DFT results

Q: What does RPBE give for a (100) slab of Ce₄Rh₄Si₃ in C2/c, #15?
A: The CO adsorption energy (RPBE) is -1.791 eV.

Q: What does RPBE give for the (001) surface of AgIn3Sb2Te2 in P-4m2 (remark: relaxed again to a volume 10% larger than its try's)?
A: The CO adsorption energy (RPBE) is 0.02 eV.